Calculated properties

When CdI2-type MgBr2 ((0001)-plane biaxial strain: +0.5%) is calculated with PBE+D3(BJ), the strain component in the direction normal to (0001) is -0.284 %.
We ran GGA-PBEsol on Y3Ni13B2 in P6/mmm, No. 191 ((0001)-plane biaxial strain: +1.5%) and found that its strain component in the direction normal to (0001) is -1.035 %.
When Sn2GeSi7 in R3m, No. 160 ((0001)-plane biaxial strain: +3%) is calculated with r²SCAN, the strain component in the direction normal to (0001) is -1.133 %.
When In8TeSSe6 in R3m (-2% biaxial strain in the (0001) plane) is calculated with PBE+D3(BJ), the strain component in the direction normal to (0001) is 1.471 %.
When CdSiN2 in R3m, No. 160 ((0001)-plane biaxial strain: +1%) is calculated with GGA-PBEsol, the strain component in the direction normal to (0001) is -0.525 %.
When YScAlN3 in P3m1, No. 156 ((0001)-plane biaxial strain: +1%) is calculated with GGA-PBEsol, the strain component in the direction normal to (0001) is -0.458 %.
When WMoS3Se in P3m1, No. 156 ((0001)-plane biaxial strain: -1.5%) is calculated with PBE+D3(BJ), the strain component in the direction normal to (0001) is 0.527 %.
When CdZnO2 in P3m1, No. 156 ((0001)-plane biaxial strain: -1%) is calculated with GGA-PBEsol, the strain component in the direction normal to (0001) is 0.999 %.
When SbVAs2F2 in P-6m2, No. 187 ((0001)-plane biaxial strain: -3%) is calculated with PBE+D3(BJ), the strain component in the direction normal to (0001) is 0.993 %.
When RuCo3Si4 in R3, No. 146 ((0001)-plane biaxial strain: +0.75%) is calculated with GGA-PBE, the strain component in the direction normal to (0001) is -0.586 %.
When MoVS4 in P-6m2, No. 187 ((0001)-plane biaxial strain: -2.4%) is calculated with PBE+D3(BJ), the strain component in the direction normal to (0001) is 0.934 %.
When Sc3In2N5 in R-3m, No. 166 ((0001)-plane biaxial strain: +0.75%) is calculated with GGA-PBE, the strain component in the direction normal to (0001) is -0.373 %.